* reaction Rh(EtCp)(chd)* → Rh(cyclo[CH2CHCHCHCHCH])(EtCp)* + H* on Rh(111) precovered with 7.6 CO per nm², 1.57 nm² cell, chd: 1,3-cyclohexadiene: optB88-vdW//rev-vdW-DF2 (remark: the same calculation in rev-vdW-DF2 missed its lab check on clean surfaces' barriers) activation barrier from the adsorbed reactant 0.67 eV, energy of the transition state less that on the clean surface, both relative to the gas -0.80 eV